We ran r2SCAN on Ti₄N₃ (#139) and found that its resistivity times mean free path along worst axis is 16.7 ×10⁻¹⁶ Ω m².
We ran r2SCAN on ZrTi₂Fe₄As₄ (#6) and found that its resistivity times mean free path along worst axis is 84.6 ×10⁻¹⁶ Ω m².
When Sr₇Ca₅ (#65) is calculated with r2SCAN, the resistivity times mean free path along worst axis is 82.5 ×10⁻¹⁶ Ω m².
We ran r2SCAN on CaCu6Al5 (Fddd) and found that its resistivity times mean free path along worst axis is 29.1 ×10⁻¹⁶ Ω m².